Calculated properties

Cu2CdSiS2Te2 [Fmm2]; PBEsol; hole effective mass mh* harmonically averaged over directions 0.443 m0; polycrystalline shear modulus in the Voigt-Reuss-Hill approximation 24.11 GPa; E_Hill 64.49 GPa; Hill-averaged Poisson ratio 0.337; polycrystalline longitudinal elastic wave velocity vl 4.275 km/s; S-wave velocity of the polycrystalline material 2.119 km/s
Mo₄SSe₅Te₂ [#6]; r2SCAN+SOC; hole effective mass mh* harmonically averaged over directions 1.179 m0
lithium calcium arsenide (LiCaAs) [#187]; M11-L (remark: doubtful); hole effective mass mh* harmonically averaged over directions 0.650 m0
cesium sodium magnesium antimonide (CsNaMg₂Sb₂) [#99]; r2SCAN; hole effective mass mh* harmonically averaged over directions 0.510 m0
CdZn₃SeTeS₂ [#25]; LDA (remark: doubtful); hole effective mass mh* harmonically averaged over directions 0.237 m0
Ba2ZrPdO6 [Fm-3m]; r2SCAN (remark: doubtful); hole effective mass mh* harmonically averaged over directions 2.585 m0
Rb2PdSeS [C2/m]; HSE06 (remark: doubtful); hole effective mass mh* harmonically averaged over directions 1.158 m0
In5P3As2 [I-4m2]; SOGGA (remark: doubtful: the gap is so narrow that the bands may be inverted); hole effective mass mh* harmonically averaged over directions 0.056 m0
CsRbLiGaH₆ [#156]; r2SCAN+SOC; hole effective mass mh* harmonically averaged over directions 0.896 m0
Ba5SrS2Se4 [C2/m]; HISS; hole effective mass mh* harmonically averaged over directions 0.525 m0; polycrystalline shear modulus in the Voigt-Reuss-Hill approximation 25.56 GPa; E_Hill 63.91 GPa; highest Γ-point phonon frequency of the simulation cell 203.6 cm-1; energy of mixing ΔE_mix (reference states: Ba₃SSe₂ and Sr₃SSe₂, both in space group Immm) 8.993 meV/atom; Hill-averaged Poisson ratio 0.250
cesium potassium selenide (CsK₃Se₂) [#115]; LDA; hole effective mass mh* harmonically averaged over directions 2.021 m0
SrSiTeO₆ [#188]; mBEEF; hole effective mass mh* harmonically averaged over directions 2.771 m0
CsRbCdBe₂O₄ [#8]; r2SCAN (remark: doubtful); hole effective mass mh* harmonically averaged over directions 2.706 m0
Sr₂Au₂SSeF₂ [#99]; r2SCAN; hole effective mass mh* harmonically averaged over directions 0.657 m0
MgZn₃SeTe₂S [#6]; PBEsol (remark: doubtful: the gap is so narrow that the bands may be inverted); hole effective mass mh* harmonically averaged over directions 0.219 m0
Ba2SbBr [R-3m]; PBEsol; hole effective mass mh* harmonically averaged over directions 0.539 m0; polycrystalline shear modulus in the Voigt-Reuss-Hill approximation 13.06 GPa; E_Hill 32.92 GPa; single-crystal elastic constant C11 45.87 GPa; single-crystal elastic constant C12 16.02 GPa
GaAlB₂As₂P₂ [#6]; r2SCAN; hole effective mass mh* harmonically averaged over directions 0.247 m0; highest Γ-point phonon frequency of the simulation cell 683.7 cm-1; energy of mixing ΔE_mix (reference states: GaAlB₂P₄ and GaAlB₂As₄, both in space group Pm) 11.43 meV/atom
BiSbSiO₅ [#8]; HLE17 (remark: doubtful); hole effective mass mh* harmonically averaged over directions 1.853 m0
PbCd₂SSe₂ [#156]; r2SCAN; hole effective mass mh* harmonically averaged over directions 0.461 m0
ScAs3S6 [R3m]; r2SCAN+D3(BJ); hole effective mass mh* harmonically averaged over directions 0.934 m0
copper zinc aluminum sulfide (CuZn₂AlS₄) [#121]; PBEsol; hole effective mass mh* harmonically averaged over directions 0.570 m0; polycrystalline shear modulus in the Voigt-Reuss-Hill approximation 35.42 GPa; E_Hill 93.23 GPa; single-crystal elastic constant C11 112.9 GPa; single-crystal elastic constant C12 68.80 GPa
MgZnGe₂O₆ [#15]; rMS-RPBEl (remark: doubtful); hole effective mass mh* harmonically averaged over directions 2.777 m0
MgZn5Se6 [Cm]; HSE06; hole effective mass mh* harmonically averaged over directions 0.342 m0; energy of mixing ΔE_mix (reference states: MgSe and ZnSe, both in space group R3m) 6.598 meV/atom
TeSe3O8 [Pm]; HSE06+D3(BJ); hole effective mass mh* harmonically averaged over directions 1.429 m0; highest Γ-point phonon frequency of the simulation cell 957.8 cm-1
barium hafnium bismuth oxide (BaHfBi₂O₈) [#12]; HLE17 (remark: doubtful); hole effective mass mh* harmonically averaged over directions 2.986 m0
MgCd2ZnTe4 [Pmm2]; PBEsol; hole effective mass mh* harmonically averaged over directions 0.220 m0; polycrystalline shear modulus in the Voigt-Reuss-Hill approximation 15.10 GPa; E_Hill 40.43 GPa; Hill-averaged Poisson ratio 0.339; polycrystalline longitudinal elastic wave velocity vl 3.417 km/s
Na₂ScO₆Br [#148]; PBEsol; hole effective mass mh* harmonically averaged over directions 3.387 m0; polycrystalline shear modulus in the Voigt-Reuss-Hill approximation 72.75 GPa; E_Hill 183.6 GPa; single-crystal elastic constant C11 241.6 GPa; single-crystal elastic constant C12 80.98 GPa
SbInS₃ [#11]; PBEsol; hole effective mass mh* harmonically averaged over directions 0.637 m0; polycrystalline shear modulus in the Voigt-Reuss-Hill approximation 13.89 GPa; E_Hill 35.26 GPa; highest Γ-point phonon frequency of the simulation cell 288.7 cm-1; Hill-averaged Poisson ratio 0.269; polycrystalline longitudinal elastic wave velocity vl 3.101 km/s
Au₂SiS₃ [#9]; PBEsol; hole effective mass mh* harmonically averaged over directions 0.571 m0; polycrystalline shear modulus in the Voigt-Reuss-Hill approximation 13.44 GPa; E_Hill 32.91 GPa; Hill-averaged Poisson ratio 0.225; polycrystalline longitudinal elastic wave velocity vl 2.344 km/s
barium gallium oxide (Ba₂Ga₂O₅) [#12]; r2SCAN (remark: doubtful); hole effective mass mh* harmonically averaged over directions 1.401 m0
LaSc₂H₃At₆ [#8]; r2SCAN+D3(BJ); hole effective mass mh* harmonically averaged over directions 1.019 m0
InAl6P4Sb3 [Cm]; vdW-DF-C09; hole effective mass mh* harmonically averaged over directions 0.328 m0